DFT results

FKO (space group I4mm, tetragonal) by r2SCAN+rVV10 => magnetization M 0.0 μB/atom
MgAl2TiO6 (space group R3), temperature: 300 by r2SCAN+U => lattice thermal conductivity along the most conductive direction at 300 K (BTE, r2SCAN+U) 15.40 W/(m·K), average lattice thermal conductivity of the isotopically pure crystal at 300 K (BTE, r2SCAN+U) 14.74 W/(m·K), Γ_4ph/Γ_total of heat-carrying phonons at 300 K (r2SCAN+U, BTE) 3.3 %, thermal-conductivity-weighted median phonon mean free path Λ50 at 300 K (Boltzmann transport, r2SCAN with Hubbard U) 44.1 nm, lattice thermal conductivity along the a axis at 300 K from the Boltzmann transport equation with r2SCAN+U 14.25 W/(m·K), lattice thermal conductivity along the b axis at 300 K (BTE, r2SCAN+U) 14.25 W/(m·K)